First-principles data

Formula; Symmetry; Method; Remark; Formation enthalpy [eV/atom]
titanium germanide (Ti2Ge); I4/mmm; RPA@r2SCAN; -; -0.50
tritin tetroxide; P2_1/c; MACE-MPA-0 (machine-learned potential); doubtful: it includes the strain energy of another functional's geometry; -1.59
Ir3PtGe2Si2; Amm2; BLYP; doubtful: it includes the strain energy of another functional's geometry; -0.10
lithium scandium niobium oxide (LiSc2NbO6); R3; HSE06; -; -3.17
Zr3Hf3As3PN2; Cm; PBEsol; -; -1.36
intermetallic TiRuRhMg; F-43m; r²SCAN; -; -0.60
Y3RhAl3Ge2; P-62m; GAM; -; -0.62
ZnSb2Te; R3m; vdW-DF2; -; -0.19
MoCu; P21/m; SCAN; doubtful: it includes the strain energy of another functional's geometry; 0.18
hafnium nitride (Hf3N2); R3m; r2SCAN+rVV10; -; -1.65
Sn4Si5Ge; Imm2; LDA; doubtful: it includes the strain energy of another functional's geometry; 0.14
cesium yttrium selenide (CsYSe2); R-3m; r2SCAN-L; -; -1.94